First-principles data

When SrAl4 (I4/mmm) ((110) plane strained biaxially by +3%) is calculated with PBEsol, the strain normal to the (110) plane is -1.724 %.

We ran PBEsol on NiAs (Fm-3m) (remark: doubtful: it includes the strain energy of another functional's geometry) and found that its energy relative to the P63/mmc structure is 275.7 meV/atom.

When NiGe2 (Cmce) ((001) plane strained biaxially by +2%) is calculated with SevenNet-0 (machine-learned potential), the volume is 15.5 Å³/atom.

When Li2MgSnGe2 (R3m) is calculated with LDA, the density of states within about 0.2 eV of the Fermi level is 0.167 states/eV per atom.

We ran SevenNet-l3i5 (machine-learned potential) on alpha-BeO (under uniaxial strain of +3% in the [0001] direction) and found that its energy relative to the unstrained cell is 8.238 meV/atom and its uniaxial stress, positive in tension is 12.41 GPa.

We ran CHGNet 0.3.0 (machine-learned potential) on an atomically thin sheet of HfNbS4 (isotropic in-plane strain of +2%) and found that its energy relative to the unstrained cell is 5.860 meV/atom and its mean in-plane stress, positive in tension is 1.188 N/m.

When wurtzite AlAs ((0001) plane strained biaxially by -1.5%) is calculated with PBE, the energy relative to the unstrained cell is 5.292 meV/atom and the mean in-plane stress, positive in tension is -2.431 GPa.

When orthorhombic CrVO4 (Cmcm) (under uniaxial strain of -1.5% in the [001] direction) is calculated with PBE, the net moment is 0.50 μB/atom.

When Na4SnO3 (Cc) is calculated with MACE-MPA-0 (machine-learned potential), the energy of formation is -1.51 eV/atom.

When Zr4Al2CN (P-3m1) (under uniaxial strain of -4.5% in the [11-20] direction) is calculated with PBE, the density of states within about 0.2 eV of the Fermi level is 0.374 states/eV per atom.

We ran HSE03 on an atomically thin sheet of GaS and found that its computed smallest direct gap is 3.314 eV.

We ran PBE on Hf3ZrO8 (Amm2) and found that its lattice constant a is 3.607 Å, its lattice constant b is 7.213 Å, its lattice constant c is 10.47 Å, its density is 9.197 g/cm³ and its mean distance to the nearest neighbour is 2.078 Å.

When PbGe3Si2N8 (Pm) is calculated with PW91 (remark: doubtful), the hole mass (harmonic mean over directions) is 3.364 m_e.

We ran rigid-ion Morse (force field) on ordered Mg0.4Zn0.6O (Imm2) (under uniaxial strain of +2% in the [100] direction) and found that its volume is 11.9 Å³/atom.

We ran MACE-MPA-0 (machine-learned potential) on TiTaNbIr9 (P4mm) and found that its bulk modulus is 356 GPa.

We ran PBEsol on Sr2HfSnO6 (C2/m) (under 4 GPa) and found that its lattice constant a is 9.839 Å, its lattice constant b is 5.688 Å, its lattice constant c is 5.731 Å, its density is 7.235 g/cm³, its mean distance to the nearest neighbour is 2.132 Å and its shortest distance from O to its first shell of neighbours is 2.045 Å.

We ran PBE on SnGeS2 (Cm) and found that its bulk modulus is 35 GPa.

When ordered InSe0.5S0.5 (P-6m2) is calculated with PBE+D4, the hole mass (harmonic mean over directions) is 0.175 m_e.

When ordered Ge0.5Si2.5N4 (Pm) (+3% equibiaxial strain in (001), other strain components zero) is calculated with GFN1-xTB (tight binding), the hole mass (harmonic mean over directions) is 1.867 m_e, the energy relative to the unstrained cell is 26.25 meV/atom and the mean in-plane stress, positive in tension is 11.38 GPa.

When an atomically thin sheet of TaMoS4 is calculated with PBE, the density of states within about 0.2 eV of the Fermi level is 0.442 states/eV per atom.

We ran r2SCAN+rVV10 on La2ScAlO6 (C2/m) (on the lattice of La2LuAlO6) and found that its mean electron mass is 0.99 m_e.

We ran GW (G0W0@PBE) on Li3PS4 (I-42m) (under uniaxial strain of +2% in the [110] direction) and found that its computed smallest direct gap is 4.704 eV.

When CuIn (Pm-3m) is calculated with PET-MAD-S 1.6 (machine-learned potential), the energy of formation is 0.12 eV/atom.

We ran PBEsol on TiV4Si3 (I4/mcm) (remark: doubtful: the average over energy may be far from the value at the Fermi level itself, and can even change the other way) and found that its density of states within about 0.4 eV of the Fermi level is 0.835 states/eV per atom.